Computed values

## GaRh3O6 (space group R-3)
r²SCAN results
ρ: 7.59 g/cm^3
decomposition energy (negative if stable): 38 meV/atom
atomization energy per atom: 4.78 eV/atom

## Sb2 Te3 (space group No. 164), temperature: 600, bands: hse06, carriers: holes, doping: 19
strained cells' stresses (r²SCAN+rVV10) results
P-wave modulus M as provided to AMSET: 51 GPa

## As1 Ge1 Te1 (space group No. 52), temperature: 900, bands: hse06, carriers: electrons, doping: 19
strained cells' stresses (r²SCAN) results
P-wave modulus M as provided to AMSET: 27 GPa

## Cu2CdZnTe4 (copper cadmium zinc telluride) (space group No. 31)
r²SCAN results
v_F (rms): 3.98 10⁵ m/s
plasma frequency along the a axis: 3.24 eV
ħω_p,b: 2.69 eV
plasma frequency ω_p along c: 3.12 eV

## CsNaSn2Sb2 (cesium sodium tin antimonide) (space group No. 166)
strained cells' stresses (r²SCAN+rVV10) results
P-wave modulus M as provided to AMSET: 47 GPa

## Ge1 O8 Te2 (space group No. 9)
r²SCAN+rVV10 results
ρ: 5.37 g/cm^3
decomposition energy (negative if stable): 48 meV/atom
atomization energy per atom: 4.10 eV/atom

## Cd2 Cu1 S4 Sb2 Se2 Tl1 (space group No. 82)
r²SCAN results
ρ: 5.36 g/cm^3
decomposition energy (negative if stable): 23 meV/atom
atomization energy per atom: 3.00 eV/atom

## AgPtRhO4 (silver platinum rhodium oxide) (space group No. 10)
r²SCAN results
bulk modulus: 104 GPa